DFT results

* ordered Ge0.75Si0.25S2 (R-3m): PET-OMAD-S (machine-learned potential) B0 61 GPa
* Co3Pt3Al2 (Fmmm): EAM (force field) (remark: doubtful: it relaxed to a cell whose proportions differ from the given one's by over 8%) B0 197 GPa
* NaSmNi4Si2 (P-6m2): PET-OMat-S (machine-learned potential) B0 73 GPa
* rutile NbO2 (P42/mnm): LDA B0 269 GPa; vs measured: NbO2 (phase not stated): bulk modulus = 236 GPa (298 K, adiabatic)